{"formula": "LiSnAs", "sg": "P63mc", "xc": "DFT (r2SCAN)", "density [g/cm³]": 4.69, "cohesive energy [eV/atom]": 2.93, "states at Fermi level [per eV per atom]": 0.08}